Simulation summary

Ni₈Bi₈SI (space group No. 75), r2SCAN structure
functional: r2SCAN+SOC + Boltzmann transport with a constant mean free path
remark: not checked against measurements
three-axis average of the transverse orbital MR at a field-mean free path product of 100 T nm: 2.1 %
three-axis average of the transverse orbital MR at a field-mean free path product of 1000 T nm: 69 %
orbital contribution to the longitudinal magnetoresistance at Bλ = 100 T nm, averaged over x, y and z: 0.78 %
orbital contribution to the longitudinal magnetoresistance at Bλ = 1000 T nm, averaged over x, y and z: 16 %